glassy gallium-indium-selenium (13 at.% Ga, 8 at.% In and 79 at.% Se)
functional: r2SCAN with HSE06's shift
remark: a learned potential made the glass
n(1550 nm): 2.793

glassy Al-Si-Ti-Ba-O (cation ratio Al:Si:Ti:Ba = 47:35:11:7)
functional: r2SCAN+rVV10
remark: a learned potential made the glass
isochoric specific heat capacity from harmonic phonons at 100 K: 0.238 kJ/(kg K)
isochoric specific heat capacity from harmonic phonons at 150 K: 0.377 kJ/(kg K)
isochoric specific heat capacity from harmonic phonons at 200 K: 0.494 kJ/(kg K)
isochoric specific heat capacity from harmonic phonons at 250 K: 0.590 kJ/(kg K)
isochoric specific heat capacity from harmonic phonons at 300 K: 0.668 kJ/(kg K)
isochoric specific heat capacity from harmonic phonons at 400 K: 0.781 kJ/(kg K)

glassy Si-Y-O (cation ratio Si:Y = 61:39)
functional: r2SCAN+rVV10
remark: a learned potential made the glass; this method failed its lab check; its conductivities tend to be low
harmonic Allen-Feldman heat conductivity at 300 K: 0.729 W/mK
thermal diffusivity κ/(ρc) at 300 K: 0.359 mm²/s

amorphous In40Sn23Zn23W14 oxide
functional: r2SCAN+rVV10
remark: a learned potential made the glass
isochoric specific heat capacity from harmonic phonons at 100 K: 0.169 kJ/(kg K)
isochoric specific heat capacity from harmonic phonons at 150 K: 0.242 kJ/(kg K)
isochoric specific heat capacity from harmonic phonons at 200 K: 0.297 kJ/(kg K)
isochoric specific heat capacity from harmonic phonons at 250 K: 0.338 kJ/(kg K)
isochoric specific heat capacity from harmonic phonons at 300 K: 0.368 kJ/(kg K)
isochoric specific heat capacity from harmonic phonons at 400 K: 0.407 kJ/(kg K)

glassy antimony-tellurium-sulfur (28 at.% Sb, 41 at.% Te and 31 at.% S)
functional: r2SCAN with HSE06's shift
remark: a learned potential made the glass; this method failed a lab check: Tauc gap, between like materials
calculated E_Tauc: 0.866 eV

glassy germanium-arsenic-tellurium (44 at.% Ge, 6 at.% As and 50 at.% Te)
functional: r2SCAN+rVV10
remark: a learned potential made the glass; its conductivities tend to be high
amorphous limit of thermal conductivity (Cahill–Pohl) at 300 K: 0.30 W/mK
Cahill-Pohl minimum thermal conductivity at high temperature: 0.31 W/mK
longitudinal speed of sound: 2.58 km s⁻¹
shear wave velocity: 1.40 km s⁻¹

glassy B0.873N0.127:H (21 at.% H, 1.824 g/cm3)
functional: r2SCAN+rVV10
remark: a learned potential made the glass; the alloy has partly unmixed; this method failed its lab check; its conductivities tend to be low
vibrational thermal conductivity at 600 K in the Allen–Feldman model: 1.24 W/mK

glassy (Zr0.44Ge0.37Hf0.19)O2
functional: r2SCAN+rVV10
remark: a learned potential made the glass; this method failed its lab check; its conductivities tend to be low
harmonic Allen-Feldman heat conductivity at 300 K: 0.813 W/mK
thermal diffusivity κ/(ρc) at 300 K: 0.342 mm²/s

glassy Si0.585C0.415:H (35 at.% H, 2.136 g/cm3)
functional: r2SCAN+rVV10
remark: a learned potential made the glass; the alloy has partly unmixed; this method failed its lab check; its conductivities tend to be low
vibrational thermal conductivity at 100 K in the Allen–Feldman model: 0.325 W/mK
vibrational thermal conductivity at 150 K in the Allen–Feldman model: 0.475 W/mK
vibrational thermal conductivity at 200 K in the Allen–Feldman model: 0.583 W/mK
vibrational thermal conductivity at 250 K in the Allen–Feldman model: 0.663 W/mK
vibrational thermal conductivity at 400 K in the Allen–Feldman model: 0.804 W/mK
vibrational thermal conductivity at 500 K in the Allen–Feldman model: 0.852 W/mK

glassy gallium-tellurium (23 at.% Ga and 77 at.% Te)
functional: r2SCAN+rVV10
remark: a learned potential made the glass
isochoric specific heat capacity from harmonic phonons at 100 K: 0.175 kJ/(kg K)
isochoric specific heat capacity from harmonic phonons at 150 K: 0.196 kJ/(kg K)
isochoric specific heat capacity from harmonic phonons at 200 K: 0.205 kJ/(kg K)
isochoric specific heat capacity from harmonic phonons at 250 K: 0.209 kJ/(kg K)
isochoric specific heat capacity from harmonic phonons at 300 K: 0.212 kJ/(kg K)
isochoric specific heat capacity from harmonic phonons at 400 K: 0.215 kJ/(kg K)

amorphous In67Zn33 oxide
functional: r2SCAN+rVV10
remark: a learned potential made the glass; this method failed its lab check; its conductivities tend to be low
harmonic Allen-Feldman heat conductivity at 300 K: 0.771 W/mK
thermal diffusivity κ/(ρc) at 300 K: 0.304 mm²/s

melt-quenched amorphous cobalt-tantalum-silicon (67 at.% Co, 18 at.% Ta and 15 at.% Si)
functional: r2SCAN meta-GGA
remark: a learned potential made the glass; some cells are partly ordered; this method failed its lab check
vibrational contribution to the thermal conductivity at 300 K: 0.64 W/mK